Mg2PbZnTe4 (#6)
functional: evGW0@r²SCAN
onset of strong absorption (10 per μm): 2.844 eV
reflectance at 589 nm: 23.94 %
refractive index at 589 nm: 2.916
extinction coefficient at 589 nm: 0.000
refractive index at 193 nm: 1.939
extinction coefficient at 193 nm: 2.094

Cs3GaF6 (I4/mmm)
functional: DFT-r2SCAN
onset of strong absorption (10 per μm): 7.819 eV
reflectance at 589 nm: 4.355 %
refractive index at 589 nm: 1.528
extinction coefficient at 589 nm: 0.000
refractive index at 193 nm: 1.694
extinction coefficient at 193 nm: 0.000

ZrSeTe (#24), uniaxial strain ε = +0.5% along [010]
functional: DFT-PBEsol
onset of strong absorption (10 per μm): 1.550 eV
reflectance at 589 nm: 38.10 %
refractive index at 589 nm: 3.760
extinction coefficient at 589 nm: 1.281
refractive index at 193 nm: 1.482
extinction coefficient at 193 nm: 1.250

cubic lead hafnate (#221)
functional: r²SCAN+rVV10
onset of strong absorption (10 per μm): 3.599 eV
reflectance at 589 nm: 19.14 %
refractive index at 589 nm: 2.555
extinction coefficient at 589 nm: 0.000
refractive index at 193 nm: 2.576
extinction coefficient at 193 nm: 1.681

SiGe (#115), (100) in-plane biaxial strain of +1%
functional: DFT-PBEsol
onset of strong absorption (10 per μm): 1.778 eV
reflectance at 589 nm: 47.92 %
refractive index at 589 nm: 5.141
extinction coefficient at 589 nm: 1.333
refractive index at 193 nm: 0.705
extinction coefficient at 193 nm: 2.551

rock salt calcium oxide (#225)
functional: r²SCAN+rVV10
onset of strong absorption (10 per μm): 4.737 eV
reflectance at 589 nm: 10.01 %
refractive index at 589 nm: 1.925
extinction coefficient at 589 nm: 0.000
refractive index at 193 nm: 2.237
extinction coefficient at 193 nm: 0.582
measured: refractive index = 1.83 (cubic, at 589 nm, light microscopy)

MgCd2Zn2O5 (#119), (001) in-plane biaxial strain of -0.8%
functional: DFT-PBEsol
onset of strong absorption (10 per μm): 2.145 eV
reflectance at 589 nm: 14.41 %
refractive index at 589 nm: 2.095
extinction coefficient at 589 nm: 0.461
refractive index at 193 nm: 2.016
extinction coefficient at 193 nm: 0.611

HgZn7S7Se (#156)
functional: DFT-r2SCAN
onset of strong absorption (10 per μm): 3.406 eV
reflectance at 589 nm: 20.72 %
refractive index at 589 nm: 2.667
extinction coefficient at 589 nm: 0.089
refractive index at 193 nm: 2.843
extinction coefficient at 193 nm: 2.022

Cs2RbAsF6 (#225)
functional: DFT-r2SCAN
onset of strong absorption (10 per μm): 4.995 eV
reflectance at 589 nm: 5.804 %
refractive index at 589 nm: 1.635
extinction coefficient at 589 nm: 0.000
refractive index at 193 nm: 1.416
extinction coefficient at 193 nm: 0.002

LiBSe2 (I-42d), -1.5% uniaxial strain along [001], other dimensions held
functional: DFT-PBEsol
onset of strong absorption (10 per μm): 3.732 eV
reflectance at 589 nm: 23.05 %
refractive index at 589 nm: 2.847
extinction coefficient at 589 nm: 0.000
refractive index at 193 nm: 2.257
extinction coefficient at 193 nm: 2.314

double perovskite Sr2AlTaO6 (Fm-3m), +1.5% biaxial strain in the (110) plane, other dimensions held
functional: DFT-HSE06
onset of strong absorption (10 per μm): 5.440 eV
reflectance at 589 nm: 11.61 %
refractive index at 589 nm: 2.034
extinction coefficient at 589 nm: 0.000
refractive index at 193 nm: 2.002
extinction coefficient at 193 nm: 1.546

delafossite silver aluminate (#166), +1.5% [11-20] uniaxial strain, lateral dimensions fixed
functional: DFT-HSE06
onset of strong absorption (10 per μm): 4.235 eV
reflectance at 589 nm: 13.21 %
refractive index at 589 nm: 2.142
extinction coefficient at 589 nm: 0.000
refractive index at 193 nm: 1.805
extinction coefficient at 193 nm: 1.319

WMo3S2Se6 (#156)
functional: rev-vdW-DF2
onset of strong absorption (10 per μm): 1.718 eV
reflectance at 589 nm: 46.40 %
refractive index at 589 nm: 5.029
extinction coefficient at 589 nm: 1.088
refractive index at 193 nm: 1.462
extinction coefficient at 193 nm: 2.139

SnPb5O8 (#2)
functional: DFT-HSE06
onset of strong absorption (10 per μm): 3.787 eV
reflectance at 589 nm: 16.06 %
refractive index at 589 nm: 2.337
extinction coefficient at 589 nm: 0.000
refractive index at 193 nm: 1.962
extinction coefficient at 193 nm: 1.561

Ge2TeS3 (#5), uniaxial strain ε = -0.5% along [010]
functional: DFT-r2SCAN
onset of strong absorption (10 per μm): 2.481 eV
reflectance at 589 nm: 25.95 %
refractive index at 589 nm: 3.077
extinction coefficient at 589 nm: 0.018
refractive index at 193 nm: 1.979
extinction coefficient at 193 nm: 1.551

magnesium telluride (#216), uniaxial strain ε = -3% along [111]
functional: DFT-r2SCAN
onset of strong absorption (10 per μm): 4.080 eV
reflectance at 589 nm: 17.50 %
refractive index at 589 nm: 2.438
extinction coefficient at 589 nm: 0.000
refractive index at 193 nm: 2.225
extinction coefficient at 193 nm: 2.135

Sn3GeTe4 (#13), +3% [001] uniaxial strain, lateral dimensions fixed
functional: mBJ
onset of strong absorption (10 per μm): 0.953 eV
reflectance at 589 nm: 67.21 %
refractive index at 589 nm: 3.759
extinction coefficient at 589 nm: 4.817
refractive index at 193 nm: 1.379
extinction coefficient at 193 nm: 1.619

BaPbCu2Se2F2 (#99)
functional: WC
onset of strong absorption (10 per μm): 1.503 eV
reflectance at 589 nm: 27.71 %
refractive index at 589 nm: 3.070
extinction coefficient at 589 nm: 0.651
refractive index at 193 nm: 1.919
extinction coefficient at 193 nm: 2.046

CrRuP (Pnma)
functional: r²SCANh
onset of strong absorption (10 per μm): 1.248 eV
reflectance at 589 nm: 54.26 %
refractive index at 589 nm: 4.971
extinction coefficient at 589 nm: 2.796
refractive index at 193 nm: 1.955
extinction coefficient at 193 nm: 2.009

TiSn4C5 (#156)
functional: DFT-HSE06
onset of strong absorption (10 per μm): 2.888 eV
reflectance at 589 nm: 28.71 %
refractive index at 589 nm: 3.309
extinction coefficient at 589 nm: 0.000
refractive index at 193 nm: 2.458
extinction coefficient at 193 nm: 2.329

cesium strontium bromide (#127)
functional: revM11
onset of strong absorption (10 per μm): 10.15 eV
reflectance at 589 nm: 4.213 %
refractive index at 589 nm: 1.516
extinction coefficient at 589 nm: 0.000
refractive index at 193 nm: 1.612
extinction coefficient at 193 nm: 0.000

Mg2ZnGeO4 (#12)
functional: DFT-HSE06
onset of strong absorption (10 per μm): 3.743 eV
reflectance at 589 nm: 14.62 %
refractive index at 589 nm: 2.238
extinction coefficient at 589 nm: 0.000
refractive index at 193 nm: 2.466
extinction coefficient at 193 nm: 0.987

AgBC4N4 (P-43m), -1.6% biaxial strain in the (001) plane
functional: DFT-HSE06
onset of strong absorption (10 per μm): 6.102 eV
reflectance at 589 nm: 4.676 %
refractive index at 589 nm: 1.552
extinction coefficient at 589 nm: 0.000
refractive index at 193 nm: 1.898
extinction coefficient at 193 nm: 0.464

NaBe2Zn2P3 (R-3m), R-3m order with 100% unlike pairs
functional: PBE0-1/3
onset of strong absorption (10 per μm): 3.522 eV
reflectance at 589 nm: 23.23 %
refractive index at 589 nm: 2.861
extinction coefficient at 589 nm: 0.000
refractive index at 193 nm: 3.418
extinction coefficient at 193 nm: 2.447

As4GeS8 (#216), 4.5 GPa
functional: DFT-HSE06
onset of strong absorption (10 per μm): 2.259 eV
reflectance at 589 nm: 38.65 %
refractive index at 589 nm: 4.282
extinction coefficient at 589 nm: 0.144
refractive index at 193 nm: 1.480
extinction coefficient at 193 nm: 2.344

Ba2HgMoO6 (Fm-3m)
functional: DFT-HSE06
onset of strong absorption (10 per μm): 4.669 eV
reflectance at 589 nm: 14.87 %
refractive index at 589 nm: 2.255
extinction coefficient at 589 nm: 0.000
refractive index at 193 nm: 1.010
extinction coefficient at 193 nm: 1.228

α-magnesium sesquicarbide, 12 GPa
functional: DFT-HSE06
onset of strong absorption (10 per μm): 3.939 eV
reflectance at 589 nm: 17.64 %
refractive index at 589 nm: 2.448
extinction coefficient at 589 nm: 0.000
refractive index at 193 nm: 1.781
extinction coefficient at 193 nm: 1.673

K2SrPbSi2O7 (P3)
functional: DFT-PBEsol
onset of strong absorption (10 per μm): 3.788 eV
reflectance at 589 nm: 9.925 %
refractive index at 589 nm: 1.920
extinction coefficient at 589 nm: 0.000
refractive index at 193 nm: 1.527
extinction coefficient at 193 nm: 0.481

BaSc2Te4O12 (#2), uniaxial strain ε = -1.2% along [100]
functional: DFT-HSE06
onset of strong absorption (10 per μm): 5.060 eV
reflectance at 589 nm: 10.31 %
refractive index at 589 nm: 1.946
extinction coefficient at 589 nm: 0.000
refractive index at 193 nm: 2.434
extinction coefficient at 193 nm: 0.818

Pb3Cl2Br4 (#164)
functional: r²SCAN+rVV10
onset of strong absorption (10 per μm): 3.977 eV
reflectance at 589 nm: 15.85 %
refractive index at 589 nm: 2.323
extinction coefficient at 589 nm: 0.000
refractive index at 193 nm: 1.458
extinction coefficient at 193 nm: 2.221

MgCdSe2 (Amm2)
functional: SOGGA
onset of strong absorption (10 per μm): 2.839 eV
reflectance at 589 nm: 21.73 %
refractive index at 589 nm: 2.729
extinction coefficient at 589 nm: 0.205
refractive index at 193 nm: 2.364
extinction coefficient at 193 nm: 2.014

BeZn5S4Te2 (#146)
functional: DFT-r2SCAN
onset of strong absorption (10 per μm): 3.544 eV
reflectance at 589 nm: 21.55 %
refractive index at 589 nm: 2.733
extinction coefficient at 589 nm: 0.016
refractive index at 193 nm: 2.319
extinction coefficient at 193 nm: 2.354